Calculated properties

r2SCAN+U+rVV10 predicts that rhombohedral Br₄HgMn (space group R3̄m, rhombohedral) has a volume of 28 Å³/atom. r2SCAN+rVV10 gives Rb2SrU2S7 (space group I4/mmm) a mean Bader basin volume (Rb) of 29.9 Å³, a mean Bader basin volume (Sr) of 21.6 Å³, a mean Bader basin volume (U) of 18.0 Å³ and a mean Bader basin volume (S) of 33.3 Å³.